crystal & symmetry & method & shrinkage by the RPA [%] \\
\hline
Cu$_3$SbSe$_4$ & I$\bar{4}$2m, No. 121 & derived from r2SCAN and from the RPA on the volume (on r2SCAN's orbitals) & 0.9 \\